DFT results

| Crystal | System | Theory | Remark | Result |
|---|---|---|---|---|
| HCl(ads) → Cl(ads) + H(ads) on Ir(111) at 5.8 nm⁻² O precoverage | in-plane cell area 1.03 nm² | harmonic transition-state theory on optB88-vdW//rev-vdW-DF2 | the same calculation in rev-vdW-DF2 missed its lab check on clean surfaces' barriers | log10 of the backward rate constant in s⁻¹ (300 °C, per site at unit coverages) 5.9 |
| amorphous In-Ga-O with In:Ga = 3:1 | Ga atom (bonded to 4 O at 1.80 to 1.92 Å) (the higher in coupling of 2 such), quenched, defect-free, sample ID 3 | LAK on r²SCAN geometries | such values missed their lab check; a learned potential made the glass | quadrupole coupling C_Q of ⁷¹Ga 21.1 MHz |